First-principles data

Q: What does r2SCAN give for SrZnGa2 (Cmcm)?
A: The volume per atom is 21.2 A^3/atom.

Q: What does LDA give for iron rhodium sulfide (FeRh2S4) (No. 227)?
A: The volume per atom is 15.1 A^3/atom.

Q: What does r2SCAN give for ThCr2Si2-type BaRu2As2 (I4/mmm)?
A: The volume per atom is 21.5 A^3/atom.

Q: What does SevenNet-0 (machine-learned potential) give for BaMnP2O7 (No. 2)?
A: The volume per atom is 14.0 A^3/atom.